Calculated properties

PW6B95-D3(BJ)//ωB97X-D3(BJ) run on the gas-phase protolysis MoOCl3 + (CH3)3CNH2 → MoO((CH3)3CNH)Cl2 + HCl (remark: the same calculation in ωB97M-V missed its lab check on transition metals' reaction enthalpies) finished: enthalpy change of the reaction at 298 K = 3.3 kJ mol⁻¹
HISS run on polar-face SiO2/4H-SiC structure with one Si atom near the interface replaced by La, site bound to 4 C in 4H-SiC, 0.9 Å from interface 2, where its (000-1) carbon face meets SiO2 (remark: one site in one model; includes a wider rearrangement of the stack) finished: U_eff (q = 0) = 1.27 eV
HSE06 run on ordered Hf0.5Zr0.5O2 (Pc, no. 7), substitutional Mn on the Hf site, polar orthorhombic phase, Hf and Zr in alternate (001) planes, charge +1, spin 2, about C1 symmetry, nucleus: Zr with 7 O at 2.02 to 2.33 Å, 3.28 Å from the atom with the most spin (remark: a state with opposed spins is lower; the ground state is unsure) finished: N↑ − N↓ in the atom's Voronoi cell = 0.004 electrons, s contribution to the site's PAW-sphere spin magnetisation = 0.002 electrons, integrated p spin density inside the atomic PAW sphere = 0.001 electrons, integrated d spin density inside the atomic PAW sphere = 0.002 electrons
rev-vdW-DF2 run on splitting of adsorbed H2 into 2 adsorbed hydrogen atoms on the molybdenum (110) surface carrying 3.6 PF3 species per square nanometer, slab cell with a surface area of 1.12 nm² (remark: this method missed its lab check on clean surfaces' barriers; the clean surface's value is doubtful) finished: ΔE_a,app (covered − clean), with gas-phase reference states = -0.03 eV
PBEsol on HSE06 geometries run on wurtzite gallium(III) nitride (P6_3mc, no. 186), As–Be defect pair (As_N–Be_Ga), charge 0, spin 1/2, about Cs symmetry, nucleus: Ga with 3 N at 1.92 to 1.93 Å and 1 As at 2.30 Å, 2.3 Å from the atom with the most spin finished: e²qQ/h for ⁶⁹Ga = 12.2 MHz, N↑ − N↓ in the atom's Voronoi cell = 0.016 electrons
r2SCAN-D4/SMD//B3LYP-D4 run on hydrolysis of the Sn–O bond in the SnO2 cluster model Sn(OH)3-OSn(OH)3 by H2O in aqueous solution, model with 6 extra explicit waters, bond hydrolysis in pure water (remark: this method missed its lab check; a structure keeps a stray imaginary mode; the metal has fewer neighbors than in many solids, so may react far more easily than its film; the metal may hold too few waters; ωB97M-V's barriers on metals are below measured ones; forms with a further bridge, which can be much lower, were left out) finished: ΔG‡ at 25 °C (maximum rise in G from the reactants or any prior minimum) = 57.0 kJ mol⁻¹, lg(k/s⁻¹) per bond from Eyring theory in pure H2O at 25 °C = 2.8
r2SCAN+rVV10 run on cubic ordered InAs0.25P0.75 (P-43m, no. 215), Mn interstitial, ordered phase of the alloy (remark: a lower state may be missing) finished: number of unpaired spins in charge state +2 = 5, Mn local moment for q = +2 (PAW sphere) = 4.15 Bohr magnetons
r2SCAN on r2SCAN+rVV10 geometries run on hydroxylated hexagonal La2O3(0001), with 10.0 OH per nm², C atom (in CH3Al; bonded to 3 H and Al) of the adsorbed product of the step O-H* + O-AlMe2* → (O)2AlMe* + CH4 (earlier: AlMe3 monomer binds at O-H and loses Me as CH4), coverage 0.83 per nm² (remark: one of several forms of this termination; the surface is metastable, as it has a lower form; the product may have lower forms) finished: ground-state QTAIM charge of C = -0.70 e
r2SCAN run on amorphous oxide of In and Ga in the atomic ratio 1:5, Ga atom (bonded to 4 O; 3.56 Å from the defect) at an O vacancy (charge 0; the missing O was bonded to 1 In and 2 Ga; nearest metals Ga at 1.3 Å, Ga at 1.8 Å, In at 2.4 Å, Ga at 3.3 Å and Ga at 3.6 Å) (remark: not checked against measurements; a learned potential made the glass; with the core hole its sign may differ) finished: initial-state ΔBE(Ga 1s) vs. the Ga mean in the defect-free film = -0.41 eV, initial-state contribution to the Ga 1s binding energy shift, referenced to the same atom with no defect present = -0.19 eV
r2SCAN run on orthorhombic titanium disilicide (Cmcm, no. 63), interstitial S diffusion, S displacing Si from its site, rate-limiting saddle for in-plane diffusion in (010), 3 Si and 1 Ti neighbours, host Si pushed off ideal sites finished: energy ħω of the lower of the two S modes transverse to the diffusion path (frozen lattice) = 33 meV, energy ħω of the higher of the two S modes transverse to the diffusion path (frozen lattice) = 59 meV
r2SCAN+rVV10//rev-vdW-DF2 run on Ni(CO)4/I-covered δ-Ni2Si(100) (b < a < c, Ni-terminated, 4.8 I/nm²), slab cell with a surface area of 1.05 nm² (remark: the same calculation in rev-vdW-DF2 missed its lab check on clean surfaces; the layer rearranges into a higher form than its reference, and a lower one may exist; it may split as it lands) finished: energy of adsorption (negative = exothermic) = -2.41 eV
HSE06 (partly with r2SCAN force constants) + T-matrix and Boltzmann transport run on cubic boron nitride (F-43m, no. 216), Ti interstitial, defect conc. 1E20/cm³, charge 0 (remark: the same calculation in r2SCAN missed its lab check; from a small supercell, whose images affect the defect strongly) finished: LTC at 300 K with the defect modelled as massless and altering only the interatomic force constants = 370 W m-1 K-1
PBEsol on HSE06 geometries run on monoclinic zirconium dioxide (P2_1/c, no. 14), Al–N defect pair (Al_Zr–N_O), charge -1, spin 1/2, on the O site with 3 Zr at a mean 2.09 Å, about C1 symmetry, nucleus: Zr with 6 O at 2.04 to 2.29 Å and 1 N at 2.20 Å, 2.2 Å from the atom with the most spin (remark: this charge is never the stable one; the isotropic part is numerically unsure by about 3 MHz; the isotropic part lacks core polarization) finished: ⁹¹Zr isotropic hyperfine coupling constant = 14.5 MHz
r2SCAN+rVV10 on rescaled r2SCAN geometries run on hexagonal titanium (P6_3/mmc, no. 194), vacancy-trapped sulfur, S adjacent to 10 Ti (remark: not checked against measurements) finished: interstitial S–vacancy binding energy without zero-point correction (positive = attractive) = 1.60 eV, trapping energy of interstitial sulfur at the vacancy (positive if trapping is favourable, including r2SCAN zero-point energy) = 1.63 eV
r2SCAN run on bixbyite indium(III) oxide, N–Sn defect pair (N_O–Sn_In), minimum-energy configuration at every charge state (remark: the pair may not be bound; not checked against measurements) finished: relaxation volume (charge state +2, electron reservoir at the VBM) = 2.0 Å3, charge-state +2 relaxation volume, Fermi level pinned to the conduction band edge = 12.8 Å3, lowest (most negative or least positive) strain derivative of the formation energy among defect orientations, (001) biaxial tension, charge state +2, Fermi level at the valence band maximum = -108 meV/%, largest (most positive) strain derivative of the formation energy among defect orientations, (001) biaxial tension, charge state +2, Fermi level at the valence band maximum = 102 meV/%, strain derivative of the defect formation energy for uniaxial stress along [110] (tensile strain positive), charge state +2, E_F at the VBM, minimum over defect orientations = -56 meV/%, strain coefficient of the formation energy (tension positive) for uniaxial loading along [110] with free lateral relaxation, most positive over orientations, charge +2, Fermi level at E_V = 74 meV/%
r2SCAN ΔSCF on HSE06 geometries run on In0.5Ga0.5As(110)–Al2O3 interface structure, added F atom (bonded to 1 Al at 1.83 Å and 1 Ga at 2.02 Å with an angle of 147°; 0.3 Å into the amorphous Al2O3 from the interface) at a Ga dangling bond (backed by three As) with added F (charge 0; 0.6 Å into the In0.5Ga0.5As from the interface) in a stack (remark: atoms' shifts narrowly missed their lab check; one small model of the interface; the alloy is an ordered stand-in) finished: fluorine 1s core-electron binding energy (ref. In0.5Ga0.5As VBM, single-line experimental calibration) = 685.46 eV
PBEsol ΔSCF on r2SCAN+rVV10 geometries run on hydroxylated (-111) face of monoclinic-phase HfO2 bearing 2.3 terminal and 2.3 bridging OH groups per square nanometer, surface Hf atom (bonded to 6 O, and to Cl of the adsorbate; 1.5 Å below the adsorbate-free surface's top heavy atom) beside intact adsorbed SiCl2, θ = 0.76 nm⁻² (remark: its lab check passed, but had no case like this; at best metastable, as a reacted form is lower; less sure, as electrons probably drifted into a level that the hole pulls down; less sure for a transition metal in a compound) finished: hafnium 4f7/2 core-electron binding energy shift (ΔCEBE) from the same level in the substrate = 0.20 eV
HSE06 run on diamond-cubic germanium (Fd-3m, no. 227), S–S defect pair (S_Ge–S_Ge), minimum-energy configuration at every charge state finished: lowest principal elastic dipole moment at charge +2 and E_F = E_v (positive sign: defect expands the lattice) = -3.9 eV, middle principal elastic dipole moment at charge +2, Fermi level at VBM (sign convention: positive expands the crystal) = -3.9 eV, largest principal value of the elastic dipole tensor in charge state +2 with the Fermi level at the VBM (positive for lattice expansion) = 14.1 eV
r2SCAN+rVV10//rev-vdW-DF2 run on step cyclo[CH2CH2CH2CHCH]* → cyclo[CH2CH2CHCHCH]* + H* on silicon-terminated HfSi(210) (axes b < c < a) (remark: not checked against measurements) finished: reaction energy relative to isolated adsorbed species, without coadsorbate interactions = 0.53 eV
PBEsol run on α-cristobalite SiO2(101) surface with 4.9 single silanol groups per nm², band of the bend of OH bonded to Si (mixed with the Si-O stretch of OH bonded to Si; 2 modes per cell) at the reacting site after the step O-H* + Si(nPr)Cl3 → O-SiCl3* + C3H8, 1.6 nm² per periodic cell (remark: not checked against measurements; the product may have lower forms; rough, from few k-points) finished: in-plane IR intensity per cell (x + y) = 240 km/mol
r2SCAN+rVV10 run on MFM capacitor at 0 V (ferroelectric: tetragonal P4mm KNbO3 (001), both electrodes: V (001)), 16 cation planes thick, ending in NbO2 below and KO above, bcc V strained to fit the film, abrupt single-domain model, polarized away from the top interface, planes counted from the interface that the polarization points away from (remark: not checked against measurements; the electrode is strained by up to 5.8%) finished: out-of-plane polar cation–anion displacement δ_z in cation plane 1 = 0.45 angstrom, out-of-plane polar cation–anion displacement δ_z in cation plane 2 = 0.19 angstrom, out-of-plane polar cation–anion displacement δ_z in cation plane 3 = 0.15 angstrom, out-of-plane polar cation–anion displacement δ_z in cation plane 4 = 0.19 angstrom, out-of-plane polar cation–anion displacement δ_z in cation plane 5 = 0.13 angstrom, out-of-plane polar cation–anion displacement δ_z in cation plane 6 = 0.18 angstrom
r2SCAN+rVV10 run on clean InN(0001)-(2×2) surface with In adatoms, reaction Ga(CH3)3(g) → Ga(CH3)2* + CH3* (dissociative adsorption; Ga(CH3)2 goes to the In adatom and CH3 to the In rest atom) at an adatom and the nearest rest atom (bare In and bare In), in-plane supercell area 1.30 nm² (remark: not checked against measurements) finished: energy change on going from the separated reactants to the product = -1.26 eV
B3LYP-D4/C-PCM run on TS2 for H3PO4-assisted Si–O hydrolysis of Si(GeH3)3-OH (SiGe cluster model) in water, 3 further explicit waters, etchant at 1 mol/L, associative path; at this point: Si-O breaks and 2 H transfers finished: Si–O distance to the leaving group = 2.360 angstrom, imaginary-mode frequency ν_i (magnitude) = 77 cm^-1
optB86b-vdW on r2SCAN geometries run on Ir (Fm-3m), dissolved Y (remark: the same calculation in r2SCAN missed its lab check on differences between solutes) finished: activation energy for vacancy-mediated diffusion at equilibrium, referenced to the most stable site = 3.78 eV
PBEsol on rescaled r2SCAN geometries run on hexagonal ruthenium metal (P6_3/mmc, no. 194), pair of substitutional tungsten (replacing ruthenium) and interstitial oxygen atoms, supercell: 96 sites, separation: 1.92 Å, shared host neighbors: none, Ru neighbors of O: 3 (remark: not checked against measurements; the interaction reaches far, so further shells and periodic images may matter) finished: pair binding energy (positive when binding is favorable) = 0.359 eV
LAK on r2SCAN geometries run on amorphous oxide of Ga and Zn in the atomic ratio 1:2, O atom (of a hydroxyl; neighbours Ga at 1.96 Å (which has 6 O), Zn at 2.07 Å (4 O); H at 0.970 Å; 0.97 Å from the defect) at interstitial H (charge -1; as a hydroxyl; nearest metals Ga at 2.4 Å, Ga at 2.6 Å, Zn at 2.6 Å, Zn at 2.8 Å and Zn at 3.0 Å) (remark: such values missed their lab check; a learned potential made the glass; metals trap two of the electrons, and in HSE06 such forms are almost never as stable as charge +1) finished: ¹⁷O quadrupolar coupling constant C_Q = -6.47 MHz, EFG tensor asymmetry = 0.30
LAK + defect scattering theory run on Al8Mo3 (C2/m), interstitial O next to a vacancy of Al, vacancy on the 4i Al site whose nearest neighbor is Al at 2.65 Å, cell with β = 101° (remark: not checked against measurements; only the initial slope, as a whole at.% may add far less; may not be converged with the cell's size) finished: isotropic average of the dilute-limit defect resistivity per at.% = 7460 μΩ cm per at.%
rev-vdW-DF2 run on diamond(111) fully terminated by H, one H per top-layer C atom, ordered monolayer of the alkene C14H28 (C-H* + R-CH=CH2 → C-CH2CH2R*, R = dodecyl), grafting density 3.65 molecules/nm², 1 per simulation cell (remark: this kind of calculation missed its lab check) finished: d_SAM (top uncoated-surface atom to top adsorbate atom, excl. H) = 12.6 angstrom
r2SCAN run on ZB gallium(III) arsenide, Se–vacancy defect pair (Se_As–V_As), μ_tot(q = +1) = 1 μB, μ_tot(q = 0) = 0 μB (remark: one charge is never the lowest (negative U); this method missed its lab check) finished: transition level ε(+/0) measured from the VBM = 0.19 eV, transition level ε(+/0) measured down from the CBM = 0.77 eV
rev-vdW-DF2 run on otherwise H-covered Si(001)-2×1, band of the rock of SiH3 bonded to Si (2 modes per cell) at the reacting site after the step SiH3CH3(g) → SiH3* + CH3* (at the two atoms of one dimer (bare Si and bare Si)), 2.4 nm² cell (remark: the product may have lower forms) finished: intensity-weighted harmonic frequency ΣI_iω_i/ΣI_i = 500 cm^-1
r2SCAN run on amorphous In-Ga-Zn oxide (In:Ga:Zn = 5:1:3), In atom (neighbours O at 2.07, 2.12, 2.15 and 2.23 Å; nearest metal Ga at 2.98 Å; 2.04 Å from the defect) with the most spin in its sphere at an O vacancy with one H 2.3 Å away (charge 0; as H on metal; the missing O was bonded to 3 In and 1 Zn; the metals nearest to the vacant site are In at 1.9 Å, In at 2.0 Å, In at 2.7 Å, Zn at 2.7 Å and In at 3.4 Å) (remark: a learned potential made the glass; the structure isn't a minimum in HSE06; this form is never the stable one in HSE06) finished: atomic s spin population ρ_s in the PAW sphere = 0.051 electrons, p component of the local spin magnetization in the PAW sphere = 0.057 electrons, d contribution to the atomic spin moment inside the PAW sphere = 0.009 electrons
rev-vdW-DF2 run on reaction H2* + I* → HI* + H* on Si-terminated ZrSi2(021) (axes c < a < b) (remark: not checked against measurements) finished: reaction energy relative to isolated adsorbed species, without coadsorbate interactions = 0.99 eV